Simulation summary

compound  space group  case  functional  remark  result
α-Al2O3  No. 167  substitutional Ga impurity at the Al site neighboring a substitutional Ga impurity at the Al site, charge -1, spin 1/2, about C1 symmetry, nucleus: Ga with 6 O at 1.86 to 2.12 Å, part of the defect, 2.85 Å from the atom with the most spin  r²SCAN on HSE06 geometries  this charge is never the stable one  quadrupole coupling eQVzz/h of ⁶⁹Ga 9.69 MHz; net spin on the atom (in its Voronoi cell) 0.002 electrons
wurtzite GaN  P63mc  P on N's site next to interstitial Be, charge +1, spin 1/2, about Cs symmetry, nucleus: Ga with 4 N at 1.93 to 1.94 Å, 4.57 Å from the atom with the most spin  DFT-HSE06  this charge is never the stable one  quadrupole coupling eQVzz/h of ⁶⁹Ga -4.26 MHz; field-gradient asymmetry η 0.69; net spin on the atom (in its Voronoi cell) 0.008 electrons; net s spin on the atom (in its PAW sphere) 0.003 electrons; net p spin on the atom (in its PAW sphere) 0.003 electrons; net d spin on the atom (in its PAW sphere) 0.001 electrons
beta-Ga2O3  No. 12  vacancy on the O sublattice neighboring a vacancy on the O sublattice, charge +1, spin 1/2, on the O site with 3 Ga at a mean 1.91 Å and the O site with 3 Ga at a mean 1.87 Å, about C1 symmetry, nucleus: Ga with 5 O at 1.91 to 2.04 Å, 3.34 Å from the atom with the most spin  DFT-HSE06  this charge is never the stable one  quadrupole coupling eQVzz/h of ⁶⁹Ga 29.7 MHz; field-gradient asymmetry η 0.14; net spin on the atom (in its Voronoi cell) 0.101 electrons; net s spin on the atom (in its PAW sphere) 0.013 electrons; net p spin on the atom (in its PAW sphere) 0.017 electrons; net d spin on the atom (in its PAW sphere) 0.007 electrons
InGaZnO4  P2/m  Li on Zn's site next to Li on Zn's site, Ga and Zn ordered in rows, charge -1, spin 1/2, about Cs symmetry, nucleus: Ga with 4 O at 1.84 to 1.86 Å, 2.64 Å from the atom with the most spin  PBEsol on HSE06 geometries  -  quadrupole coupling eQVzz/h of ⁶⁹Ga -10.8 MHz; net spin on the atom (in its Voronoi cell) -0.003 electrons